Computed values

When C12H9AgN4O3 [No. 2] is calculated with r2SCAN+rVV10 shifted to the HSE06 gap, the n (λ = 589 nm, E at 39° to a) is 1.66, the refractive index at 589 nm for light polarized at 23° to b is 1.95 and the refractive index at 589 nm at 48° to the c axis is 2.17. When SnGe2As3 [C2/m] is calculated with r2SCAN+rVV10, the stiffness matrix element C46 is 14.2 GPa. We ran r2SCAN on Ti3Pd12Zn [P4/mmm] and found that its number of 3d electrons per titanium atom in filled states is 2.6, its titanium 3d band centre (filled states only, Fermi level at zero) is -2.54 eV, its number of 4d electrons per palladium atom in filled states is 9.3, its palladium 4d band centre (filled states only, Fermi level at zero) is -3.01 eV, its number of 3d electrons per zinc atom in filled states is 10 and its zinc 3d band centre (filled states only, Fermi level at zero) is -6.87 eV. When Na5ReO6 (sodium rhenium oxide) [No. 12] is calculated with r2SCAN, the valence-band hole effective mass at an angle of 2° to c is 11 m0, the mh* (2° from a*) is 17 m0 and the hole effective mass along the b axis is 28 m0. When Nb3Co2Si (niobium cobalt silicide) [No. 227] is calculated with r2SCAN, the Vzz at the Nb nucleus is -8.74 ×10²¹ V/m², the asymmetry parameter η of the Nb EFG tensor is 0.61, the magnitude of e²qQ/h at the Nb site is 67.6 MHz, the highest-frequency Nb NQR line is 10.9 MHz, the Vzz at the Co nucleus is 0.02 ×10²¹ V/m² and the Vzz at the Si nucleus is -0.48 ×10²¹ V/m². We ran r2SCAN on CaMgRh2Ge2 (calcium magnesium rhodium germanide) [No. 99] and found that its reflectance (λ = 450 nm) is 45 %, its reflectance (λ = 550 nm) is 47 %, its reflectance (λ = 633 nm) is 48 % and its reflectance (λ = 650 nm) is 49 %. When Y2SnF8 (yttrium tin fluoride) [No. 12] is calculated with r2SCAN, the Vzz at the Y nucleus is 2.89 ×10²¹ V/m², the asymmetry parameter η of the Y EFG tensor is 0.39, the Vzz at the Sn nucleus is 7.81 ×10²¹ V/m² and the asymmetry parameter η of the Sn EFG tensor is 0.16. We ran r2SCAN on Rb2(HF)(BF4)F [No. 8] and found that its hull distance is 30 meV atom⁻¹, its cohesive energy per atom is 4.42 eV per atom and its crystal density is 3.22 g/cm3. When YPSe2S2 [No. 2] is calculated with HSE06, the theoretical electronic band gap is 2.36 eV. When intermetallic HfZr2NbZn8 [No. 160] is calculated with r2SCAN, the minimum Zn–Zn interatomic distance is 2.52 Å, the Hf–Zn nearest-neighbor distance is 2.94 Å, the Nb–Zn nearest-neighbor distance is 2.97 Å and the Zr–Zn nearest-neighbor distance is 3.02 Å. When intermetallic Sc7Rh2Bi2 [No. 44] is calculated with r2SCAN, the Sc–Rh nearest-neighbor distance is 2.64 Å and the Sc–Bi nearest-neighbor distance is 3.01 Å. When Pt7AlSi2 (platinum aluminum silicide) [No. 139] is calculated with r2SCAN, the reflectance (λ = 450 nm) is 58 %, the reflectance (λ = 550 nm) is 60 %, the reflectance (λ = 633 nm) is 58 % and the reflectance (λ = 650 nm) is 58 %.